Computed values

When the Si–Si dimer bearing H₂N– on the left atom and –CH₃ on the right is calculated with VASP (PBE, half hole), the Si 2p XPS shift of the left-hand atom is 0.69 eV and the Si(2p) core-electron binding energy shift at the right atom is 0.35 eV.
When the HO–Si–NH–Si(O)–CH₃ surface dimer under +0.5% strain is calculated with VASP (PBE, half hole), the Si 2p XPS shift of the left-hand atom is 1.25 eV and the Si(2p) core-electron binding energy shift at the right atom is 1.34 eV.
When the mixed HSi–SiF dimer structure is calculated with Quantum ESPRESSO (PBE, equivalent core), the Si 2p XPS shift of the left-hand atom is 0.17 eV.
When H2N–Si(CH2)–O–Si–F dimers at +0.5% strain is calculated with Quantum ESPRESSO (PBE, equivalent core), the Si 2p XPS shift of the left-hand atom is 1.57 eV and the Si(2p) core-electron binding energy shift at the right atom is 2.09 eV.
We ran Quantum ESPRESSO (PBE, equivalent core) on the H₃CO–Si(O)(O)–Si–PH₂ surface dimer under −0.5% strain and found that its Si 2p XPS shift of the left-hand atom is 2.99 eV and its Si(2p) core-electron binding energy shift at the right atom is 0.43 eV.
When the H₃CO-Si-Si-Cl surface dimer (ε = +1%) is calculated with Quantum ESPRESSO (PBE, equivalent core), the Si 2p XPS shift of the left-hand atom is 0.78 eV and the Si(2p) core-electron binding energy shift at the right atom is 0.66 eV.